Computed values

* Ru₉Zn₇Sb₈ (No. 225), point defect Vac_Sb⁰, Sb-rich growth conditions, 8c site at fractional coordinates (0.25, 0.25, 0.25): r²SCAN (remark: ends as Ru on Sb's site, 4.9 Å from a vacancy of Ru) net moment change 0.0 Bohr magnetons